Calculated properties

According to r²SCAN, substitutional Re on the Zr site in amorphous Ni50Zr50 (arithmetic mean over sites) (remark: a learned potential made the glass) has a Bader charge of Re of -0.94 e, a Bader volume of Re of 21.6 Å³, a magnetic moment of Re of 0 μB and a distance from Re to its nearest atom of 2.48 Å. According to r²SCAN, an added Re atom in RuSi (ruthenium monosilicide) (space group Pm-3m) (having replaced one Ru by kick-out, that Ru pushed off its site) has a Bader charge of Re of -0.60 e, a magnetic moment of Re of 0 μB, a relaxation volume of 28.2 Å³, a shortest Re-Si distance of 2.54 Å and a shortest Re-Ru distance of 2.96 Å.